Calculated properties

| Formula | Case | Functional | Remark | N 1s core ionization energy (relative to the vacuum level of the surface with no adsorbate, calibrated using one experimental peak) [eV] | N 1s BE shift from the substrate signal [eV] | N 1s BE shift from the substrate line (initial-state part only) [eV] | Final-state component of the N 1s CLS (referenced to the substrate line) [eV] |
|---|---|---|---|---|---|---|---|
| non-crystalline Si3N4 functionalized with NH2 at 4.3 groups/nm² and NH at 4.3 groups/nm² | surface N atom (bonded to 2 H and Si, and to Si of the adsorbate; 0.8 Å below the adsorbate-free surface's top heavy atom) beside intact adsorbed SiHCl3, surface coverage 0.86 nm⁻² | r²SCAN ΔSCF on r²SCAN+rVV10 geometries | its lab check passed, but had no case like this; one small patch, and a learned potential made the glass; the surface is metastable, as it has a lower form | 403.52 | 2.50 | 1.99 | 0.51 |